At the r²SCAN+rVV10 level, CuGa3As2Te2 in P-4m2 shows a ρ of 5.71 g/cc, an E_hull (compound itself excluded from the hull) of 16 meV atom⁻¹ and a cohesive energy of 3.41 eV atom⁻¹.
According to DFT-r2SCAN, calcium-ferrite-type CaGa2O4 in Pnma has a ρ of 5.63 g/cc, an E_hull (compound itself excluded from the hull) of 8 meV atom⁻¹ and a cohesive energy of 5.18 eV atom⁻¹.
At the r²SCAN+rVV10 level, InSb3O6 in R-3 shows a ρ of 5.91 g/cc, an E_hull (compound itself excluded from the hull) of 161 meV atom⁻¹ and a cohesive energy of 4.22 eV atom⁻¹.
According to r²SCAN+D4, Hf4Bi3Te in Pmmn has a ρ of 11.56 g/cc, an E_hull (compound itself excluded from the hull) of -10 meV atom⁻¹ and a DOS at the Fermi level of 0.41 per eV per atom.
At the r²SCAN+D4 level, Bi7AlGe8Te20 in P3m1 shows a ρ of 6.86 g/cc and an E_hull (compound itself excluded from the hull) of 54 meV atom⁻¹.
At the DFT-r2SCAN level, Y2CoC in Cmcm shows a ρ of 5.46 g/cc, an E_hull (compound itself excluded from the hull) of 165 meV atom⁻¹, a cohesive energy of 5.32 eV atom⁻¹ and a DOS at the Fermi level of 0.63 per eV per atom.
According to DFT-r2SCAN, Bi31OsO32Se16 in P4mm has a ρ of 9.44 g/cc, an E_hull (compound itself excluded from the hull) of 54 meV atom⁻¹, a cohesive energy of 3.61 eV atom⁻¹ and a DOS at the Fermi level of 0.00 per eV per atom.
At the r²SCAN+rVV10 level, Tb32AgPo31 in Pm-3m shows a ρ of 9.67 g/cc, an E_hull (compound itself excluded from the hull) of 54 meV atom⁻¹ and a DOS at the Fermi level of 0.57 per eV per atom.
At the r²SCAN+U level, alpha-MnSO4 shows a ρ of 3.44 g/cc and an E_hull (compound itself excluded from the hull) of -130 meV atom⁻¹. Experiment gives it a density of 3.46 g/cm³ (α, X-ray density, from lattice constants).
At the DFT-r2SCAN level, Pd2Cu3 in P4/mmm shows a ρ of 10.41 g/cc, an E_hull (compound itself excluded from the hull) of 8 meV atom⁻¹, a cohesive energy of 4.09 eV atom⁻¹ and a DOS at the Fermi level of 0.28 per eV per atom.
According to DFT-r2SCAN, Ba4Lu6O13 in Iba2 has a ρ of 7.88 g/cc, an E_hull (compound itself excluded from the hull) of 64 meV atom⁻¹ and a cohesive energy of 6.54 eV atom⁻¹.
According to DFT-r2SCAN, AgMg2AlSe4 in Pmn2_1 has a ρ of 4.06 g/cc and a cohesive energy of 3.61 eV atom⁻¹.